First-principles data

According to CCSD(T)//ωB97X-D3(BJ), gaseous Sb4 (name: tetraantimony) (remark: not checked against measurements) has a vertical ionization energy of 8.09 eV, an adiabatic ionization energy of 7.67 eV, an adiabatic electron affinity of 0.83 eV and an anion vertical detachment energy of 1.32 eV.

According to ωB97M-V//ωB97X-D3(BJ), gaseous Cr(CO)3 (name: tricarbonylchromium) (remark: a ground state's spin is unsure) has a vertical ionization energy of 6.44 eV and an adiabatic ionization energy of 5.70 eV.